## CoSi2(111) (bare, Si-Co-Si termination), surface Si atom (bonded to 3 Co and 3 Si, and to Cl and Mo of the adsorbate; 0.2 Å below the adsorbate-free surface's top heavy atom) beside intact adsorbed MoCl5, surface concentration Γ = 0.91 nm⁻²
r²SCAN ΔSCF on r²SCAN+rVV10 geometries results
remark: its lab check passed, but had no case like this; at best metastable, as a reacted form is lower
Si 2p3/2 core-level binding energy (CLBE, Fermi-level reference, aligned to one measured peak): 99.35 eV
Si 2p3/2 relative binding energy (substrate line set to zero): -0.04 eV
initial-state component of the Si 2p3/2 binding energy shift with respect to the substrate line: 0.07 eV
final-state relaxation term in BE(Si 2p3/2) − BE(substrate Si 2p3/2): -0.11 eV

## atomic Cl adsorbate on the Si-terminated PtSi (011) facet, axes b < a < c, 1.3 Cl atoms/nm², most stable site
rev-vdW-DF2 results
lowest of the three Cl normal-mode frequencies in a rigid host: 67 cm-1
vibrational wavenumber of Cl in the frozen host (intermediate mode of three): 87 cm-1
vibrational wavenumber of Cl in the frozen host (highest of its three modes): 334 cm-1

## Se-Ga-Ga-S-S-Ga-Ga-Se (bottom to top) Ga2SSe bilayer of GaSe-type layers in AbbA BaaB stacking, stacking listed bottom to top, anions in uppercase
r²SCAN+rVV10 results
remark: not checked against measurements
valence-band maximum (VBM) energy referenced to the upper vacuum level, at a fraction 0.14 of the path from Γ to K: -5.863 eV
projected weight of the highest-energy valence band state on layer 1 from the bottom: 50 %
projected weight of the highest-energy valence band state on layer 2 from the bottom: 50 %
conduction band minimum (CBM) relative to the top-side vacuum level, at 0.96 of the way from Γ to M: -3.619 eV
fraction of the CBM state localized on layer 1 from the bottom: 50 %
fraction of the CBM state localized on layer 2 from the bottom: 50 %

## HfO2 with the monoclinic P21/c structure and dual cation substitution by Ca (6.25%) and Ta (12.5%), stress-free, Hf26Ta4Ca2O64 SQS supercell, one configuration
DFT-HSE06 results
average low-frequency dielectric constant at constant strain: 17.9
smallest principal component of the clamped static dielectric tensor: 14.8
middle principal static relative permittivity at fixed strain: 18.6
ε_max^S (static, largest principal value): 20.3

## the reaction Ta(NH2)Cp(CO)3* → TaCp(CO)3* + NH2* on N-terminated ε-TaN(10-11)
optB88-vdW//rev-vdW-DF2 results
remark: the same calculation in rev-vdW-DF2 missed its lab check
activation energy (Ea) relative to the adsorbed reactant state: 0.00 eV

## hydroxylated monoclinic ZrO2(-111), with 4.5 bridging OH per nm², O atom (bonded to C) of intact adsorbed CO, coverage 0.75 per nm²
r²SCAN on r²SCAN+rVV10 geometries results
remark: less sure, as electrons probably drifted into a level that the hole pulls down
net Bader charge of the core-ionized oxygen atom, core-hole charge included: -0.65 e
increase in the adsorbate's Bader electron population with the core hole (an overestimate of the charge transfer): 0.51

## the aqueous equilibrium [VO(H2O)5]²⁺ + C3H2O4²⁻ ⇌ [VO(C3H2O4)(H2O)3] + 2 H2O, ligand, in any protonation state: malonate
ωB97M-V/SMD//B3LYP-D4 with 12 explicit outer waters results
remark: this method missed its lab check; the method's mean absolute error on like measurements is 2.5 log units; a structure keeps a stray imaginary mode
lg K for complex formation at 25 °C: 10.0
standard reaction Gibbs energy at 25 °C: -57.2 kJ mol⁻¹

## amorphous indium-gallium oxide (2:1 In:Ga), O atom (bonded to 3 In; to 3 In and 1 Ga without the defect; 2.92 Å from the defect) at interstitial H (charge -1; as a hydroxyl; nearest metals Ga at 2.5 Å, In at 2.7 Å, In at 2.8 Å, In at 3.0 Å and In at 3.1 Å)
DFT-r2SCAN results
remark: not checked against measurements; a learned potential made the glass; it may ionize in a larger cell; metals trap two of the electrons, and in HSE06 such forms are almost never as stable as charge +1; includes a lasting rearrangement of the glass; without the cell's charged background, about 0.2 eV higher per unit of positive charge; with the core hole its sign may differ
initial-state ΔBE(O 1s) vs. the O mean in the defect-free film: -0.41 eV
O 1s binding energy shift in the initial-state approximation, relative to the same atom without the defect: -0.78 eV